First-principles data

[r2SCAN] Hf2Zr3In in Pmc21, orthorhombic: 5d-projected local density of states at the Fermi level per eV per hafnium atom = 0.96, 4d-projected local density of states at the Fermi level per eV per zirconium atom = 0.95, 5s-projected local density of states at the Fermi level per eV per indium atom = 0.024, 5p-projected local density of states at the Fermi level per eV per indium atom = 0.25
[r2SCAN shifted to the HSE06 gap+SOC] Bi(CO3)F in P-62m, hexagonal: long-wavelength refractive index = 2.05, high-frequency relative permittivity = 4.18, refractive index n (λ = 589 nm) = 2.11, long-wavelength birefringence = 0.212, birefringence Δn at 589 nm = 0.249, Abbe number (ν_d) = 23
[r2SCAN] Ba3SnTa2O9 in P-3m1, trigonal: hydrostatic pressure coefficient of the energy gap = -107 meV/GPa, computed slope of E_g versus the natural logarithm of volume = 12.1 eV, computed volume deformation potential of the minimum direct band gap = 12.1 eV, bulk modulus B = 113 GPa
[r2SCAN] CrAu7 in Fm-3m: logarithmic derivative of the magnetic moment with respect to volume = 0.16, bulk modulus B = 146 GPa